Computed values

[La(NH3)(OH)(H2O)7]²⁺ dissolved in water, tricapped trigonal prismatic, singlet
functional: ωB97M-V/SMD//B3LYP-D4 with no outer waters
Wiberg bond order from La to ammonia: 0.29
Wiberg bond order from La to hydroxide: 0.41
lowest Wiberg bond order from La to water: 0.17
highest Wiberg bond order from La to water: 0.25

aqueous [La(NH3)(H2O)7]³⁺, square antiprismatic, singlet
functional: ωB97M-V/SMD//B3LYP-D4 with no outer waters
Wiberg bond order from La to ammonia: 0.29
lowest Wiberg bond order from La to water: 0.25
highest Wiberg bond order from La to water: 0.27